First-principles data

- H/Si(111) (initially one H atop each surface Si) with 2.6 × 10¹⁴ cm⁻² of the H replaced by F, recoil ejection of F from the surface, T = 0 K, cell area A = 1.15 nm², E$_{recoil}$ = 6.659 eV, outward and ⊥ surface, outermost F bound to 1 surface Si, single trajectory: r2SCAN molecular dynamics ΔE$_{pot}$ at 6.87 fs 1.64 eV, ΔE$_{pot}$ at 15.18 fs 3.31 eV, ΔE$_{pot}$ at 24.18 fs 4.37 eV, ΔE$_{pot}$ at 36.18 fs 5.13 eV, ΔE$_{pot}$ at 51.18 fs 5.52 eV, ΔE$_{pot}$ at 67.68 fs 5.64 eV